Calculated properties

LiScS2 (R-3m), -1% biaxial strain in the (0001) plane by DFT (PBEsol) -> strain normal to the (0001) plane 0.592 %